Compound, Symmetry, Method, Remark, Volume [Å3/atom]
Na2YAgI2Br4, "P1, No. 1", r2SCAN meta-GGA, -, 33.5
CoRh7, "Fm-3m, No. 225", DFT-LDA, not the ground state; doubtful, 12.9
NbPt, "Amm2, No. 38", r2SCAN meta-GGA, -, 16.6
LaSeS, "Cm, No. 8", DFT (PBEsol), -, 26.9